Relaxed structures from a DFT study of Fe on Ga's site next to Hf on Ga's site in Ga2O3 (C2/m)

They can include metastable forms and reference structures, such as a clean host or a free molecule. Learned potentials proposed many of the starting structures, and made any amorphous part.

A periodic cell (FeGa66HfO102, charge +1, net moment 5 μB), relaxed in HSE06:
170
Lattice="-3.3664 -4.563 -11.2802 -1.3865 -12.168 5.6401 -10.8923 6.084 -5.6401" pbc="T T T"
Ga -13.556 1.522 -15.26
O -13.101 -4.564 -13.486
O -13.092 -1.525 -13.487
O -13.104 1.526 -13.484
Ga -10.206 -3.046 -12.947
Ga -10.2 -0.01 -12.941
O -9.212 -1.531 -12.652
O -9.213 -4.563 -12.634
Ga -13.445 -6.078 -12.322
Ga -13.441 -3.042 -12.331
Ga -13.422 -0.002 -12.332
O -11.544 -6.081 -11.645
O -5.408 -4.562 -11.637
O -11.544 -3.049 -11.645
O -11.547 0.001 -11.647
O -13.608 -7.609 -10.92
O -7.455 -6.085 -10.942
O -13.607 -4.565 -10.921
O -7.456 -3.045 -10.936
O -13.599 -1.524 -10.923
Ga -11.722 -4.56 -10.251
Ga -11.717 -10.656 -10.234
Ga -11.724 -7.62 -10.25
Ga -5.568 -6.085 -10.232
Ga -5.565 -3.044 -10.235
Ga -11.722 -1.507 -10.247
Ga -11.716 1.527 -10.23
O -9.81 -7.631 -9.925
O -3.658 -6.08 -9.904
O -9.798 -4.559 -9.869
O -9.812 -1.496 -9.927
O -9.803 1.53 -9.913
Ga -8.828 -6.112 -9.716
Ga -8.824 -3.008 -9.7
Ga -8.813 -9.151 -9.647
Ga -8.812 0.017 -9.627
O -12.056 -12.172 -9.072
O -12.057 -9.134 -9.081
O -5.913 -7.601 -9.071
O -12.068 -6.09 -9.106
O -5.918 -4.562 -9.063
O -12.065 -3.033 -9.098
O -5.913 -1.528 -9.076
O -12.055 0.005 -9.075
O -12.052 3.047 -9.072
O -8.353 -9.18 -7.868
O -8.347 -6.145 -7.927
O -8.361 -2.957 -7.906
O -8.357 0.034 -7.851
O -8.347 -12.188 -7.85
Ga -5.452 -13.687 -7.295
Ga -5.452 -10.648 -7.3
Ga -11.605 -9.144 -7.307
Ga -5.442 -7.608 -7.297
Ga -11.697 -6.118 -7.328
Ga -5.369 -4.56 -7.311
Ga -11.678 -3.003 -7.321
Ga -5.458 -1.518 -7.303
Ga -11.597 0.011 -7.301
Ga -11.593 3.048 -7.297
O -4.463 -12.167 -7.012
O -10.601 -10.653 -7.013
O -4.462 -9.129 -7.011
O -10.637 -7.597 -7.033
O -4.438 -6.097 -7.01
O -10.716 -4.567 -7.047
O -4.442 -3.02 -7.009
O -10.614 -1.526 -7.02
O -10.605 1.527 -7.01
O -10.602 4.567 -7.01
Ga -8.68 -13.703 -6.699
Ga -8.689 -10.691 -6.679
Fe -8.705 -7.695 -6.701
Hf -8.709 -4.566 -6.732
Ga -2.532 -3.033 -6.686
Ga -8.703 -1.438 -6.679
Ga -8.694 1.552 -6.685
O -6.796 -13.693 -6.002
O -6.798 -10.65 -6.004
O -12.935 -9.126 -6.001
O -6.783 -7.595 -5.992
O -12.961 -6.085 -5.987
O -6.73 -4.56 -6.011
O -6.813 -1.53 -6.011
O -6.804 1.52 -6.002
O -8.85 -12.178 -5.277
O -8.848 -9.157 -5.265
O -2.706 -4.561 -5.28
O -2.709 -1.518 -5.276
O -8.858 0.008 -5.277
O -8.854 3.046 -5.276
O -8.85 -6.082 -5.235
O -8.857 -3.012 -5.249
Ga -6.955 -12.177 -4.592
Ga -6.948 -9.143 -4.585
Ga -13.104 -7.603 -4.584
Ga -6.921 -6.115 -4.555
Ga -6.927 -3.017 -4.563
Ga -6.959 0.013 -4.595
Ga -6.964 3.044 -4.59
O -5.043 -15.211 -4.263
O -5.043 -12.172 -4.265
O -5.038 -9.132 -4.265
O -11.184 -7.604 -4.281
O -5.023 -6.093 -4.262
O -11.176 -4.556 -4.294
O -5.03 -3.041 -4.269
O -11.192 -1.51 -4.275
O -5.05 -0.004 -4.271
O -11.188 1.528 -4.269
Ga -4.054 -13.69 -3.974
Ga -4.053 -10.654 -3.975
Ga -10.2 -9.124 -3.974
Ga -4.04 -7.618 -3.977
Ga -4.041 -4.566 -3.983
Ga -10.22 -3.024 -3.952
Ga -4.048 -1.517 -3.984
Ga -10.205 0.009 -3.975
Ga -10.197 3.045 -3.977
Ga -10.219 -6.086 -3.949
O -7.296 -10.657 -3.434
O -7.292 -7.621 -3.426
O -7.276 -4.562 -3.449
O -7.291 -1.509 -3.434
O -7.302 1.52 -3.437
O -3.578 -13.678 -2.203
O -3.59 -10.649 -2.199
O -9.736 -9.11 -2.204
O -3.588 -7.615 -2.2
O -9.734 -6.078 -2.194
O -3.591 -4.567 -2.208
O -9.732 -3.038 -2.196
O -3.586 -1.523 -2.214
O -3.589 1.512 -2.216
Ga -6.847 -10.648 -1.659
Ga -6.836 -4.561 -1.661
Ga -6.836 -1.517 -1.66
Ga -6.84 -7.607 -1.647
O -5.859 -12.168 -1.367
O -5.856 -9.13 -1.367
O -5.85 -6.084 -1.379
O -11.987 -4.56 -1.374
O -5.846 -3.038 -1.378
Ga -3.933 -6.088 -1.05
Ga -3.924 -3.047 -1.063
Ga -3.922 -0.005 -1.067
Ga -3.955 -12.166 -1.037
Ga -3.952 -9.128 -1.038
Ga -10.078 -7.598 -1.038
Ga -10.078 -4.559 -1.037
O -2.066 -9.117 -0.351
O -8.188 -7.606 -0.359
O -2.046 -6.083 -0.363
O -8.184 -4.564 -0.37
O -2.044 -3.039 -0.361
O -4.105 -10.646 0.367
O -4.106 -7.601 0.365
O -10.237 -6.084 0.364
O -4.096 -4.561 0.355
Ga -2.208 -4.559 1.047
Ga -2.217 -10.642 1.057
Ga -2.219 -7.596 1.053
O -6.44 -9.131 1.371
O -6.44 -6.099 1.362
Ga -5.452 -10.649 1.656
Ga -5.449 -7.615 1.659
O -2.533 -12.163 2.211
O -2.538 -9.123 2.208
O -2.549 -6.077 2.206
Ga -2.084 -12.165 3.988

A periodic cell (FeGa66HfO102, net moment 4 μB), relaxed in HSE06:
170
Lattice="-3.3664 -4.563 -11.2802 -1.3865 -12.168 5.6401 -10.8923 6.084 -5.6401" pbc="T T T"
Ga -13.552 1.521 -15.257
O -13.105 -4.564 -13.493
O -13.097 -1.526 -13.488
O -13.104 1.522 -13.482
Ga -10.211 -3.047 -12.947
Ga -10.204 -0.007 -12.938
O -9.211 -4.562 -12.649
O -9.221 -1.532 -12.65
Ga -13.444 -6.082 -12.331
Ga -13.454 -3.043 -12.335
Ga -13.433 -0.005 -12.329
O -11.547 -6.082 -11.659
O -11.556 -3.047 -11.654
O -5.402 -4.559 -11.642
O -11.555 -0.005 -11.646
O -7.447 -6.08 -10.963
O -13.602 -7.611 -10.928
O -13.615 -4.562 -10.929
O -7.458 -3.05 -10.928
O -13.609 -1.524 -10.923
Ga -11.729 -4.557 -10.262
Ga -11.716 -10.657 -10.23
Ga -11.715 -7.622 -10.248
Ga -5.566 -6.082 -10.228
Ga -5.556 -3.038 -10.24
Ga -11.726 -1.509 -10.249
Ga -11.717 1.524 -10.232
O -9.805 -7.633 -9.93
O -3.652 -6.079 -9.91
O -9.814 -4.554 -9.915
O -9.817 -1.503 -9.926
O -9.814 1.518 -9.901
Ga -8.83 -6.103 -9.741
Ga -8.827 -3.018 -9.685
Ga -8.8 -9.154 -9.614
Ga -8.81 0.009 -9.631
O -12.063 -12.176 -9.069
O -12.069 -9.138 -9.087
O -5.896 -7.598 -9.072
O -12.089 -6.083 -9.125
O -5.884 -4.552 -9.074
O -12.074 -3.033 -9.101
O -5.901 -1.527 -9.076
O -12.067 0.002 -9.077
O -12.054 3.046 -9.072
O -8.262 -6.036 -8.017
O -8.287 -9.252 -7.89
O -8.373 -2.963 -7.895
O -8.361 0.024 -7.851
O -8.353 -12.198 -7.84
Ga -5.45 -13.689 -7.296
Ga -5.458 -10.649 -7.3
Ga -11.602 -9.135 -7.31
Ga -5.469 -7.605 -7.283
Ga -11.714 -6.118 -7.343
Ga -5.374 -4.557 -7.312
Ga -11.672 -3.009 -7.325
Ga -5.451 -1.517 -7.304
Ga -11.602 0.008 -7.305
Ga -11.591 3.045 -7.299
O -10.681 -7.584 -7.055
O -10.719 -4.573 -7.058
O -4.459 -12.17 -7.019
O -10.614 -10.654 -7.013
O -4.47 -9.127 -7.017
O -4.444 -6.096 -7.014
O -4.435 -3.019 -7.012
O -10.622 -1.526 -7.023
O -10.608 1.522 -7.011
O -10.602 4.563 -7.01
Ga -8.686 -13.697 -6.685
Ga -8.682 -10.658 -6.686
Fe -8.712 -7.647 -6.686
Hf -8.704 -4.622 -6.732
Ga -2.529 -3.035 -6.683
Ga -8.704 -1.459 -6.678
Ga -8.694 1.541 -6.688
O -6.788 -13.703 -6
O -6.774 -10.68 -5.988
O -12.938 -9.133 -5.997
O -12.967 -6.076 -5.985
O -6.72 -4.535 -6.007
O -6.801 -1.518 -6.013
O -6.801 1.519 -6.002
O -6.752 -7.582 -5.942
O -8.848 -12.202 -5.273
O -2.71 -4.562 -5.279
O -8.849 -2.986 -5.258
O -2.704 -1.517 -5.276
O -8.858 0.009 -5.28
O -8.855 3.04 -5.273
O -8.833 -9.252 -5.229
O -8.835 -5.994 -5.162
Ga -6.95 -12.171 -4.594
Ga -6.968 -9.14 -4.591
Ga -13.092 -7.608 -4.589
Ga -6.926 -3.022 -4.576
Ga -6.956 0.01 -4.601
Ga -6.966 3.043 -4.588
Ga -6.927 -6.122 -4.537
O -5.028 -15.208 -4.266
O -5.031 -12.179 -4.261
O -5.043 -9.133 -4.252
O -11.173 -7.613 -4.277
O -11.183 -4.554 -4.288
O -5.024 -3.033 -4.27
O -11.188 -1.516 -4.28
O -5.045 0.002 -4.269
O -11.186 1.525 -4.276
O -5.023 -6.087 -4.247
Ga -4.038 -13.691 -3.973
Ga -4.056 -10.652 -3.974
Ga -10.185 -9.141 -3.981
Ga -4.049 -7.617 -3.974
Ga -4.044 -4.56 -3.979
Ga -10.206 -3.029 -3.966
Ga -4.044 -1.511 -3.986
Ga -10.207 0.005 -3.982
Ga -10.201 3.043 -3.978
Ga -10.223 -6.086 -3.938
O -7.273 -10.667 -3.421
O -7.303 -7.625 -3.403
O -7.25 -4.551 -3.436
O -7.286 -1.508 -3.441
O -7.302 1.517 -3.439
O -3.568 -13.679 -2.2
O -3.59 -10.648 -2.196
O -9.746 -9.118 -2.199
O -3.591 -7.612 -2.196
O -9.742 -6.082 -2.181
O -3.587 -4.562 -2.206
O -9.731 -3.042 -2.205
O -3.576 -1.518 -2.22
O -3.59 1.517 -2.21
Ga -6.837 -10.649 -1.652
Ga -6.824 -4.556 -1.651
Ga -6.835 -1.516 -1.668
Ga -6.837 -7.608 -1.635
O -5.85 -12.17 -1.357
O -5.852 -9.13 -1.351
O -5.845 -6.084 -1.375
O -11.984 -4.562 -1.376
O -5.839 -3.03 -1.375
Ga -3.917 -3.042 -1.061
Ga -3.919 -0.003 -1.066
Ga -3.95 -12.165 -1.033
Ga -3.95 -9.125 -1.034
Ga -10.078 -7.606 -1.035
Ga -3.933 -6.082 -1.043
Ga -10.074 -4.56 -1.036
O -2.065 -9.117 -0.353
O -8.19 -7.612 -0.354
O -2.047 -6.084 -0.366
O -8.182 -4.563 -0.373
O -2.038 -3.038 -0.362
O -4.106 -10.641 0.374
O -4.105 -7.601 0.373
O -10.235 -6.088 0.367
O -4.095 -4.558 0.354
Ga -2.215 -10.644 1.057
Ga -2.215 -7.6 1.051
Ga -2.213 -4.559 1.053
O -6.445 -6.099 1.346
O -6.442 -9.126 1.376
Ga -5.452 -10.641 1.663
Ga -5.45 -7.606 1.671
O -2.527 -12.169 2.21
O -2.54 -9.125 2.209
O -2.525 -6.087 2.2
Ga -2.079 -12.167 3.987

A periodic cell (FeGa66HfO102, charge +1, net moment 5 μB), relaxed in DD-r2SCAN (26.5% exact exchange):
170
Lattice="-3.3153 -4.5262 -11.2031 -1.3831 -12.0698 5.6015 -10.7797 6.0349 -5.6015" pbc="T T T"
Ga -13.396 1.509 -15.155
O -12.945 -4.529 -13.394
O -12.937 -1.515 -13.395
O -12.949 1.513 -13.392
Ga -10.092 -3.023 -12.859
Ga -10.086 -0.011 -12.852
O -9.101 -1.52 -12.568
O -9.102 -4.527 -12.549
Ga -13.294 -6.031 -12.237
Ga -13.29 -3.019 -12.246
Ga -13.272 -0.004 -12.247
O -11.412 -6.033 -11.561
O -5.334 -4.527 -11.552
O -11.412 -3.026 -11.562
O -11.415 0.001 -11.564
O -7.368 -6.037 -10.87
O -13.462 -4.529 -10.85
O -7.368 -3.022 -10.865
O -13.455 -1.512 -10.852
O -13.463 -7.549 -10.849
Ga -11.591 -10.571 -10.164
Ga -11.598 -7.56 -10.18
Ga -5.5 -6.037 -10.161
Ga -11.595 -4.524 -10.181
Ga -5.497 -3.021 -10.164
Ga -11.596 -1.495 -10.178
Ga -11.589 1.513 -10.161
O -9.704 -7.573 -9.854
O -9.705 -1.483 -9.857
O -3.609 -6.031 -9.832
O -9.69 -4.523 -9.796
O -9.697 1.516 -9.841
Ga -8.726 -6.065 -9.65
Ga -8.708 -9.08 -9.578
Ga -8.721 -2.983 -9.636
Ga -8.706 0.016 -9.561
O -11.935 -12.075 -9.009
O -11.937 -9.063 -9.019
O -5.848 -7.541 -9.008
O -11.948 -6.042 -9.046
O -5.855 -4.526 -8.998
O -11.945 -3.009 -9.037
O -5.849 -1.516 -9.013
O -11.936 0.004 -9.013
O -11.931 3.021 -9.009
O -8.244 -6.101 -7.877
O -8.257 -2.924 -7.857
O -8.246 -12.092 -7.796
O -8.25 -9.113 -7.814
O -8.256 0.035 -7.798
Ga -11.489 -9.073 -7.257
Ga -11.586 -6.071 -7.28
Ga -5.307 -4.525 -7.26
Ga -11.566 -2.977 -7.272
Ga -5.399 -1.506 -7.253
Ga -11.481 0.011 -7.251
Ga -5.392 -13.578 -7.245
Ga -5.393 -10.564 -7.25
Ga -5.381 -7.549 -7.248
Ga -11.476 3.023 -7.247
O -4.406 -12.07 -6.967
O -10.487 -10.569 -6.967
O -4.404 -9.058 -6.965
O -10.529 -7.536 -6.989
O -4.382 -6.05 -6.964
O -10.611 -4.53 -7.003
O -4.385 -2.995 -6.964
O -10.501 -1.515 -6.975
O -10.491 1.514 -6.965
O -10.487 4.529 -6.965
Ga -8.584 -13.594 -6.652
Hf -8.616 -4.526 -6.694
Ga -8.593 -10.607 -6.634
Fe -8.61 -7.633 -6.648
Ga -2.495 -3.01 -6.638
Ga -8.609 -1.424 -6.633
Ga -8.599 1.539 -6.638
O -6.718 -13.584 -5.956
O -6.72 -10.567 -5.957
O -12.8 -9.054 -5.955
O -6.65 -4.524 -5.963
O -6.736 -1.517 -5.966
O -6.727 1.507 -5.957
O -6.703 -7.537 -5.946
O -12.828 -6.037 -5.939
O -8.759 -12.082 -5.245
O -8.758 -9.088 -5.23
O -8.759 -6.041 -5.205
O -2.674 -4.525 -5.248
O -8.766 -2.984 -5.217
O -2.678 -1.507 -5.243
O -8.768 0.009 -5.244
O -8.764 3.021 -5.243
Ga -6.882 -12.08 -4.561
Ga -6.875 -9.072 -4.552
Ga -12.974 -7.543 -4.552
Ga -6.887 0.012 -4.564
Ga -6.893 3.019 -4.559
Ga -6.848 -6.066 -4.524
Ga -6.855 -2.993 -4.532
O -11.063 -4.52 -4.262
O -4.989 -15.089 -4.23
O -4.989 -12.075 -4.232
O -4.984 -9.06 -4.231
O -11.073 -7.545 -4.248
O -4.97 -6.045 -4.229
O -4.977 -3.018 -4.236
O -11.081 -1.498 -4.242
O -4.997 -0.006 -4.238
O -11.077 1.515 -4.237
Ga -3.991 -4.53 -3.954
Ga -3.999 -1.506 -3.955
Ga -4.002 -13.581 -3.946
Ga -4.001 -10.569 -3.946
Ga -10.093 -9.052 -3.945
Ga -3.988 -7.558 -3.948
Ga -10.111 -6.038 -3.922
Ga -10.111 -2.999 -3.924
Ga -10.097 0.009 -3.947
Ga -10.089 3.02 -3.949
O -7.229 -10.573 -3.409
O -7.225 -7.561 -3.402
O -7.211 -4.526 -3.425
O -7.224 -1.497 -3.41
O -7.235 1.507 -3.413
O -3.531 -13.567 -2.187
O -3.542 -10.564 -2.182
O -9.631 -9.037 -2.189
O -3.541 -7.555 -2.184
O -9.629 -6.03 -2.18
O -3.544 -4.532 -2.192
O -9.627 -3.015 -2.182
O -3.54 -1.512 -2.198
O -3.543 1.499 -2.2
Ga -6.785 -10.562 -1.647
Ga -6.778 -7.546 -1.635
Ga -6.774 -4.525 -1.65
Ga -6.774 -1.505 -1.65
O -5.8 -12.07 -1.359
O -5.797 -9.057 -1.36
O -5.79 -6.035 -1.373
O -11.868 -4.525 -1.368
O -5.787 -3.015 -1.371
Ga -3.884 -3.024 -1.055
Ga -3.881 -0.006 -1.058
Ga -3.915 -12.068 -1.027
Ga -3.913 -9.056 -1.028
Ga -9.979 -7.537 -1.03
Ga -3.893 -6.04 -1.042
Ga -9.979 -4.524 -1.03
O -8.107 -7.546 -0.352
O -2.024 -6.035 -0.356
O -8.104 -4.529 -0.363
O -2.021 -3.016 -0.354
O -2.045 -9.044 -0.342
O -4.061 -4.525 0.35
O -4.07 -10.56 0.362
O -4.071 -7.54 0.359
O -10.144 -6.036 0.357
Ga -2.198 -10.558 1.05
Ga -2.202 -7.536 1.046
Ga -2.191 -4.523 1.04
O -6.384 -9.059 1.365
O -6.385 -6.052 1.355
Ga -5.399 -10.565 1.646
Ga -5.396 -7.555 1.648
O -2.521 -12.066 2.198
O -2.525 -9.05 2.195
O -2.536 -6.03 2.192
Ga -2.076 -12.068 3.962

A periodic cell (FeGa66HfO102, net moment 4 μB), relaxed in DD-r2SCAN (26.5% exact exchange):
170
Lattice="-3.3153 -4.5262 -11.2031 -1.3831 -12.0698 5.6015 -10.7797 6.0349 -5.6015" pbc="T T T"
Ga -13.394 1.508 -15.153
O -12.95 -4.528 -13.4
O -12.943 -1.515 -13.397
O -12.951 1.509 -13.39
Ga -10.098 -3.023 -12.859
Ga -10.091 -0.009 -12.85
O -9.101 -4.525 -12.563
O -9.11 -1.521 -12.566
Ga -13.306 -3.019 -12.25
Ga -13.295 -6.034 -12.246
Ga -13.284 -0.006 -12.245
O -11.416 -6.033 -11.574
O -5.329 -4.523 -11.557
O -11.425 -3.023 -11.571
O -11.424 -0.005 -11.564
O -13.459 -7.55 -10.857
O -7.361 -6.031 -10.89
O -13.471 -4.525 -10.859
O -7.371 -3.027 -10.857
O -13.465 -1.512 -10.853
Ga -11.59 -10.572 -10.161
Ga -11.59 -7.562 -10.178
Ga -5.499 -6.034 -10.158
Ga -11.603 -4.52 -10.192
Ga -5.488 -3.015 -10.169
Ga -11.601 -1.497 -10.181
Ga -11.592 1.511 -10.163
O -9.699 -7.573 -9.857
O -9.711 -1.49 -9.856
O -3.603 -6.03 -9.84
O -9.707 -4.518 -9.84
O -9.709 1.505 -9.83
Ga -8.727 -6.056 -9.673
Ga -8.724 -2.992 -9.62
Ga -8.706 0.009 -9.564
Ga -8.695 -9.081 -9.549
O -11.971 -6.034 -9.064
O -11.942 -12.078 -9.007
O -11.95 -9.066 -9.025
O -5.832 -7.538 -9.011
O -5.82 -4.515 -9.01
O -11.955 -3.008 -9.04
O -5.838 -1.515 -9.013
O -11.947 0.002 -9.015
O -11.934 3.02 -9.01
O -8.155 -5.993 -7.963
O -8.251 -12.102 -7.787
O -8.18 -9.187 -7.84
O -8.269 -2.93 -7.845
O -8.261 0.026 -7.797
Ga -5.401 -10.564 -7.251
Ga -11.486 -9.064 -7.261
Ga -11.604 -6.069 -7.295
Ga -5.314 -4.521 -7.261
Ga -11.56 -2.982 -7.277
Ga -5.393 -1.505 -7.254
Ga -11.486 0.009 -7.256
Ga -11.475 3.02 -7.25
Ga -5.391 -13.579 -7.246
Ga -5.411 -7.546 -7.235
O -4.404 -12.072 -6.974
O -10.499 -10.569 -6.968
O -4.415 -9.055 -6.972
O -10.574 -7.523 -7.011
O -4.389 -6.049 -6.969
O -10.615 -4.535 -7.014
O -4.38 -2.994 -6.966
O -10.509 -1.514 -6.979
O -10.494 1.51 -6.966
O -10.488 4.526 -6.965
Hf -8.612 -4.581 -6.691
Ga -8.591 -13.588 -6.638
Ga -8.587 -10.576 -6.638
Fe -8.619 -7.589 -6.639
Ga -2.493 -3.011 -6.637
Ga -8.61 -1.445 -6.632
Ga -8.6 1.53 -6.641
O -6.712 -13.594 -5.954
O -12.805 -9.06 -5.952
O -6.64 -4.498 -5.958
O -6.725 -1.505 -5.968
O -6.725 1.508 -5.956
O -6.697 -10.597 -5.942
O -6.672 -7.524 -5.896
O -12.835 -6.027 -5.937
O -8.758 -12.105 -5.241
O -8.744 -9.183 -5.194
O -2.679 -4.526 -5.247
O -8.759 -2.959 -5.225
O -2.673 -1.506 -5.243
O -8.768 0.01 -5.247
O -8.766 3.016 -5.241
O -8.744 -5.949 -5.131
Ga -6.878 -12.074 -4.563
Ga -6.895 -9.067 -4.56
Ga -12.964 -7.547 -4.558
Ga -6.885 0.01 -4.57
Ga -6.895 3.018 -4.557
Ga -6.856 -6.072 -4.507
Ga -6.855 -2.998 -4.544
O -11.072 -4.518 -4.255
O -4.976 -15.086 -4.234
O -4.978 -12.082 -4.227
O -4.99 -9.061 -4.218
O -11.064 -7.553 -4.245
O -4.97 -6.038 -4.213
O -4.972 -3.008 -4.237
O -11.077 -1.505 -4.248
O -4.993 0.002 -4.236
O -11.076 1.512 -4.245
Ga -10.079 -9.068 -3.953
Ga -3.995 -4.524 -3.951
Ga -3.995 -1.499 -3.957
Ga -10.099 0.005 -3.954
Ga -10.094 3.018 -3.95
Ga -3.988 -13.581 -3.945
Ga -4.006 -10.567 -3.946
Ga -4 -7.556 -3.947
Ga -10.116 -6.038 -3.911
Ga -10.099 -3.005 -3.938
O -7.206 -10.582 -3.396
O -7.237 -7.565 -3.379
O -7.184 -4.514 -3.41
O -7.22 -1.496 -3.416
O -7.236 1.505 -3.415
O -3.522 -13.568 -2.184
O -3.543 -10.562 -2.18
O -9.642 -9.044 -2.184
O -3.545 -7.552 -2.181
O -9.638 -6.033 -2.168
O -3.542 -4.526 -2.191
O -9.627 -3.018 -2.19
O -3.532 -1.506 -2.204
O -3.545 1.503 -2.194
Ga -6.773 -1.504 -1.657
Ga -6.776 -10.563 -1.64
Ga -6.775 -7.547 -1.624
Ga -6.762 -4.52 -1.639
O -5.786 -6.036 -1.367
O -11.866 -4.526 -1.369
O -5.78 -3.006 -1.366
O -5.792 -12.072 -1.35
O -5.793 -9.056 -1.343
Ga -3.877 -3.019 -1.053
Ga -3.879 -0.003 -1.057
Ga -3.912 -12.067 -1.023
Ga -3.911 -9.051 -1.025
Ga -9.98 -7.544 -1.028
Ga -3.893 -6.034 -1.035
Ga -9.976 -4.524 -1.029
O -2.025 -6.036 -0.36
O -8.102 -4.527 -0.366
O -2.016 -3.014 -0.356
O -2.044 -9.043 -0.346
O -8.11 -7.551 -0.348
O -4.06 -4.522 0.347
O -4.072 -10.555 0.368
O -4.071 -7.539 0.367
O -10.143 -6.04 0.36
Ga -2.198 -10.559 1.05
Ga -2.198 -7.54 1.043
Ga -2.195 -4.523 1.045
O -6.39 -6.05 1.34
O -6.386 -9.052 1.37
Ga -5.4 -10.555 1.653
Ga -5.397 -7.544 1.661
O -2.516 -12.071 2.196
O -2.528 -9.053 2.195
O -2.511 -6.039 2.184
Ga -2.073 -12.069 3.96

A periodic cell (FeGa66HfO102, charge +1, net moment 5 μB), relaxed in r2SCAN:
170
Lattice="-3.3555 -4.5596 -11.2827 -1.3864 -12.1589 5.6413 -10.8701 6.0794 -5.6413" pbc="T T T"
Ga -13.527 -1.517 -15.257
Ga -13.519 1.52 -15.26
O -13.053 -4.562 -13.488
O -13.045 -1.525 -13.489
O -13.057 1.524 -13.486
Ga -10.187 -3.045 -12.952
Ga -10.181 -0.011 -12.946
O -9.187 -1.53 -12.658
O -9.189 -4.561 -12.639
Ga -13.413 -6.076 -12.326
Ga -13.409 -3.041 -12.333
Ga -13.391 -0.003 -12.334
O -11.514 -6.078 -11.641
O -5.39 -4.56 -11.632
O -11.514 -3.047 -11.641
O -11.517 0.001 -11.643
O -7.438 -6.081 -10.951
O -13.582 -7.604 -10.929
O -13.581 -4.562 -10.929
O -7.44 -3.045 -10.943
O -13.573 -1.523 -10.931
Ga -11.701 -7.615 -10.252
Ga -11.697 -4.557 -10.253
Ga -11.694 -10.649 -10.235
Ga -5.554 -6.082 -10.232
Ga -5.552 -3.043 -10.235
Ga -11.698 -1.507 -10.248
Ga -11.691 1.524 -10.231
O -9.792 -7.628 -9.919
O -3.649 -6.076 -9.9
O -9.779 -4.557 -9.862
O -9.792 -1.495 -9.922
O -9.783 1.528 -9.909
Ga -8.788 -9.147 -9.65
Ga -8.805 -6.109 -9.721
Ga -8.8 -3.006 -9.7
Ga -8.786 0.016 -9.624
O -12.048 -12.163 -9.073
O -12.049 -9.128 -9.083
O -5.915 -7.597 -9.072
O -12.059 -6.086 -9.109
O -5.92 -4.56 -9.063
O -12.056 -3.032 -9.1
O -5.915 -1.527 -9.077
O -12.047 0.003 -9.077
O -12.043 3.043 -9.073
O -8.317 -9.178 -7.872
O -8.309 -6.144 -7.935
O -8.327 -2.954 -7.908
O -8.321 0.032 -7.851
O -8.312 -12.179 -7.85
Ga -5.443 -13.678 -7.298
Ga -5.443 -10.641 -7.304
Ga -11.587 -9.138 -7.311
Ga -5.434 -7.603 -7.3
Ga -11.685 -6.115 -7.332
Ga -5.361 -4.557 -7.313
Ga -11.661 -3.001 -7.324
Ga -5.45 -1.517 -7.306
Ga -11.578 0.01 -7.305
Ga -11.573 3.044 -7.301
O -10.696 -4.566 -7.051
O -4.449 -12.159 -7.019
O -10.576 -10.645 -7.019
O -4.448 -9.124 -7.016
O -10.615 -7.59 -7.04
O -4.425 -6.093 -7.016
O -4.429 -3.018 -7.015
O -10.591 -1.527 -7.026
O -10.58 1.524 -7.016
O -10.577 4.562 -7.017
Ga -8.66 -13.694 -6.7
Ga -8.669 -10.684 -6.677
Fe -8.687 -7.691 -6.712
Hf -8.691 -4.568 -6.745
Ga -2.523 -3.032 -6.686
Ga -8.685 -1.441 -6.679
Ga -8.674 1.548 -6.686
O -6.777 -13.684 -5.996
O -6.78 -10.644 -5.999
O -12.905 -9.12 -5.995
O -6.764 -7.591 -5.986
O -12.933 -6.081 -5.979
O -6.713 -4.558 -6.006
O -6.795 -1.529 -6.006
O -6.786 1.519 -5.997
O -8.835 -12.172 -5.282
O -8.833 -9.156 -5.271
O -2.702 -4.558 -5.287
O -8.841 -3.01 -5.259
O -2.706 -1.518 -5.283
O -8.843 0.009 -5.282
O -8.838 3.043 -5.282
O -8.833 -6.073 -5.239
Ga -6.941 -12.168 -4.591
Ga -6.936 -9.135 -4.586
Ga -13.08 -7.599 -4.582
Ga -6.912 -6.11 -4.557
Ga -6.916 -3.018 -4.566
Ga -6.946 0.011 -4.595
Ga -6.951 3.041 -4.59
O -5.033 -15.2 -4.258
O -5.033 -12.164 -4.261
O -5.029 -9.127 -4.26
O -11.163 -7.599 -4.279
O -5.016 -6.089 -4.258
O -11.157 -4.553 -4.288
O -5.022 -3.04 -4.265
O -11.172 -1.51 -4.27
O -5.041 -0.006 -4.265
O -11.167 1.526 -4.264
Ga -4.039 -13.681 -3.972
Ga -4.038 -10.647 -3.972
Ga -10.174 -9.118 -3.972
Ga -4.027 -7.613 -3.975
Ga -4.029 -4.564 -3.981
Ga -10.193 -3.023 -3.952
Ga -4.036 -1.518 -3.982
Ga -10.18 0.008 -3.972
Ga -10.192 -6.081 -3.948
O -7.298 -10.65 -3.435
O -7.296 -7.616 -3.426
O -7.278 -4.559 -3.449
O -7.294 -1.509 -3.435
O -7.304 1.518 -3.437
O -3.552 -13.668 -2.202
O -3.563 -10.642 -2.198
O -9.7 -9.105 -2.204
O -3.562 -7.61 -2.2
O -9.698 -6.075 -2.195
O -3.565 -4.565 -2.209
O -9.694 -3.037 -2.198
O -3.56 -1.523 -2.215
O -3.564 1.511 -2.215
Ga -6.84 -10.639 -1.662
Ga -6.832 -7.602 -1.65
Ga -6.827 -4.558 -1.664
Ga -6.828 -1.517 -1.664
O -5.846 -12.158 -1.371
O -5.843 -9.124 -1.372
O -5.836 -6.08 -1.383
O -11.962 -4.558 -1.379
O -5.832 -3.037 -1.381
Ga -3.924 -6.084 -1.052
Ga -3.914 -3.046 -1.066
Ga -3.912 -0.006 -1.068
Ga -3.947 -12.157 -1.035
Ga -3.944 -9.122 -1.037
Ga -10.057 -7.594 -1.039
Ga -10.057 -4.557 -1.039
O -8.169 -7.601 -0.353
O -2.039 -6.079 -0.356
O -8.166 -4.562 -0.363
O -2.036 -3.038 -0.355
O -2.06 -9.112 -0.343
O -4.091 -4.558 0.348
O -4.101 -10.638 0.363
O -4.102 -7.596 0.36
O -10.222 -6.08 0.358
Ga -2.205 -4.556 1.049
Ga -2.214 -10.635 1.061
Ga -2.217 -7.591 1.055
O -6.431 -9.125 1.377
O -6.432 -6.097 1.367
Ga -5.439 -10.643 1.66
Ga -5.434 -7.61 1.663
O -2.548 -12.156 2.214
O -2.554 -9.116 2.211
O -2.562 -6.074 2.207
Ga -2.086 -12.157 3.988
